Simulation summary

DFT (LDA) predicts that Ti2LaKO6 (I-42m) (remark: doubtful) has a hole mass (harmonic mean over directions) of 1.156 m_e.

revPBE gives TlPbBr3 (Pnma) (remark: doubtful) a hole mass (harmonic mean over directions) of 0.858 m_e.

DFT-PBE gives Pb3O4 (P42/mbc) (remark: doubtful) a hole mass (harmonic mean over directions) of 1.012 m_e.

DFT (LDA) gives ordered Sn0.5Ge0.5Se (P21/m) a hole mass (harmonic mean over directions) of 0.210 m_e.

LDA (VWN) gives SrBaF2I2 (Imma) (remark: doubtful) a hole mass (harmonic mean over directions) of 0.973 m_e.

DFT-PBE gives Al2InN3 (Cm) a hole mass (harmonic mean over directions) of 0.563 m_e.

PW91 predicts that GeHfSiO6 (P1) (remark: doubtful) has a hole mass (harmonic mean over directions) of 4.481 m_e.

DFT-PBE predicts that Cu2Li3Cl5 (C2/m) has a hole mass (harmonic mean over directions) of 3.490 m_e, a shear modulus (Hill average) of 7.31 GPa, a Young's modulus (Hill average) of 19.21 GPa, a highest zone-centre vibration of the computed cell of 405.8 cm⁻¹, a Poisson's ratio (Hill average) of 0.314 and a longitudinal speed of sound in a polycrystal of 3.156 km/s.